compound & symmetry & case & functional & remark & formation energy E_f [eV] \\
\hline
cadmium mercury zinc sulfide CdHg₂Zn₃S₆ & P3m1 & neutral S vacancy (next to 1 Hg and 3 Zn), 48 atoms per supercell, pure elements as reference & r2SCAN+D3(BJ) & - & 2.43 \\
ordered W₀.₇₅Mo₀.₂₅Ru₃ & Pmm2 & neutral W-on-Ru antisite (site 2 of 8), 32 atoms per supercell, pure elements as reference & HSE06 & doubtful: it includes the strain energy of another functional's geometry & 0.38 \\
Hf2SnS6 & - & neutral Hf vacancy in a sheet, 36-atom cell, from the pure elements & r2SCAN+D3(BJ)-ATM & doubtful: it includes the strain energy of another functional's geometry & 7.70 \\
Ca-Ag compound Ca₅Ag₃ & Fmmm & neutral Ag vacancy (10-fold site), silver-rich, 32 atoms/cell & PBEsol & - & 1.06 \\
Cd₅S₂SeTe₂ & Cm & neutral Se-on-S antisite (site 1 of 2), 30 atoms per supercell, pure elements as reference & PET-MAD-S 1.6+D3(BJ) (machine-learned potential) & - & 0.19 \\
zirconium titanium oxide Zr₃TiO & Pm-3m & neutral Ti vacancy, 35 atoms per supercell, pure elements as reference & r2SCAN & - & 2.58 \\
titanium niobium silicide Ti₃Nb₃Si₄ & Amm2 & neutral Si vacancy (site 3 of 3), 30 atoms per supercell, pure elements as reference & r2SCAN+D3(BJ)-ATM & - & 3.68 \\
Au-Cu-Zn compound Au₂Cu₃Zn₃ & Pmmm & neutral Au vacancy, 32 atoms per supercell, pure elements as reference & PBEsol & - & 1.31 \\